When the etch step (*O)SiF3 + H2O(g) → *OH + SiF3(OH)(g) (H2O breaking the last Si-O back bond; once the site has reacted with 2 HF) on α-quartz SiO2(10-10) with 7.6 vicinal silanols per nm² (1.31 nm² cell) is calculated with transition-state theory on HSE06-D3(BJ)//r2SCAN+rVV10 (remark: r2SCAN+rVV10 missed its lab check on barriers), the log10 of the rate of crossing the barrier in s⁻¹ (from the gas at 1 Torr, per free site, 25 °C) is -9.1, the log10 of the rate of crossing the barrier in s⁻¹ (from the gas at 1 Torr, per free site, 250 °C) is -4.7, the log10 of the rate of crossing the barrier in s⁻¹ (from the gas at 1 Torr, per free site, 600 °C) is -2.3, the log10 of the rate constant of crossing the barrier in s⁻¹ (from the adsorbed state, 25 °C) is -8.4, the log10 of the rate constant of crossing the barrier in s⁻¹ (from the adsorbed state, 250 °C) is 0.2 and the log10 of the rate constant of crossing the barrier in s⁻¹ (from the adsorbed state, 600 °C) is 4.8.